Compound	Symmetry	Functional	Remark	Mixing energy relative to Rb2GeClBr3 and Rb2GeClI3 in the Immm structure [meV per atom]
orthorhombic Rb2GeClIBr2	Immm	GGA-PBEsol	doubtful: the cell and its end members may not have kept one structure	26.11
orthorhombic Rb2GeClI2Br	Immm	vdW-DF2	doubtful: the cell and its end members may not have kept one structure	-24.94